Calculated properties

Task: estimate the transition-state theory on optB88-vdW//r2SCAN+rVV10 result for the reaction O-[C3H9Si]* + Ru(acac)3 → O-Ru(acac)2* + [C3H9Si]acac (Ru(acac)3 = tris(acetylacetonato)ruthenium) at a full inhibitor layer of (dimethylamino)trimethylsilane (bound by SiMe3(NMe2) + H* → SiC3H9* + C2H7N; 2.8 per nm²) on amorphous SiO<sub>2</sub> with 4.1 OH/nm² (1.45 nm² cell, gas at 10 Pa) (remark: not checked against measurements; crowded by its periodic images; from a constrained structure, not a true saddle; one patch of a glass that a learned potential made; the slab has a lower form; with estimated vibrations).
Answer: log10 of the surface reaction rate constant relative to the adsorbed state, k in s⁻¹, T = 250 °C -29.6

Task: estimate the r2SCAN meta-GGA result for an In atom (neighbours O at 2.10, 2.15, 2.15, 2.15, 2.21 and 2.52 Å; nearest metal Zn at 2.92 Å; 3.08 Å from the defect) at interstitial H (charge 0; as H on metal; nearest metals Zn at 1.8 Å, Zn at 2.1 Å, In at 2.6 Å, Zn at 2.8 Å and In at 3.1 Å) in a-InGaZnO<sub>4</sub> (cooling rate 3 K/ps) (remark: a learned potential made the glass; the structure isn't a minimum in HSE06; this form is never the stable one in HSE06).
Answer: site-projected s spin magnetisation (PAW sphere) -0.001 electrons, spin-up minus spin-down p occupancy of the atom's PAW sphere -0.001 electrons and net spin of d character in the atom's projector augmented-wave sphere 0.000 electrons